Calculated properties

* YSeO3F [P21/m], (010) surface, 14.0 Å film: rev-vdW-DF2 electron affinity 2.80 eV
* trigonal ScAl$_{2}$N$_{3}$ [P3m1]: HSE06+SOC calculated widest gap in the density of states around E$_{F}$ 4.277 eV, calculated E$_{gap}$ (HOMO-LUMO) 4.277 eV
* orthorhombic Y$_{6}$RuRh$_{5}$ [Cmmm], neutral Y$_{Rh}$ (site 1 of 3), periodic cell with 36 atoms: r2SCAN mean radial displacement of the defect's first coordination shell (positive outward) 0.157 angstrom, maximum change in position of a host atom 0.161 angstrom
* 3R-copper indium oxide, Be$_{In}$, substitution level 1/7: HSE06 (remark: doubtful: it includes the strain energy of another functional's geometry) substitution energy 0.38 eV